Computed values

Formula & Space group & Theory & Remark & Bulk modulus B_0 [GPa] \\
\hline
Fe₂Pd₁₂ZnHg & I4/mmm & PET-OMat-S (machine-learned potential) & - & 146 \\
RuCo2Ni2Al5 & Cm & MACE-MPA-0 (machine-learned potential) & - & 181 \\
Bi₂Sb₂S₃Te₃ & Pm & PET-OMat-S+D3(BJ) (machine-learned potential) & - & 31 \\
WCo₅Pt₆ & Cmmm & PET-OMat-S (machine-learned potential) & - & 193 \\
Ag₂CuSbTe₄ & I4̄2m & PBEsol & - & 51 \\
Cs₂BaCdHgS₄ & Cm & PBEsol & - & 22 \\
CrMn₂Ni & P4/mmm & PBEsol & doubtful & 176 \\
Ba₃SrCa₂Pd₃Ag₃ & C2 & PBEsol & - & 36 \\